α-cristobalite SiO2(101) with 4.9 single silanols per nm², band of the rock of CH3 bonded to Si (mixed with the antisymmetric Si-C stretch of CH3 bonded to Si; the 2nd highest in wavenumber of 3 such; 2 modes per cell) at the reacting site before the step O-SiMe3* + GaMe3 → O-GaMe2* + SiMe4 (earlier: SiMe3(NMe2) binds at O-H and loses NMe2 as HNMe2), 1.6 nm² cell by r²SCAN+rVV10 → contrib. of named motion to band 58 %